Calculations on gaseous PS2 (name: phosphorus disulfide) with binary-encounter-Bethe (BEB) theory on G0W0 levels//ωB97X-D3(BJ) (remark: not checked against measurements) yield a total electron-impact ionization cross section at 10 eV of 0.0674 Å², a total electron-impact ionization cross section at 12 eV of 0.850 Å², a total electron-impact ionization cross section at 15 eV of 2.68 Å², a total electron-impact ionization cross section at 20 eV of 5.51 Å², a total electron-impact ionization cross section at 30 eV of 8.94 Å² and a total electron-impact ionization cross section at 50 eV of 11.1 Å².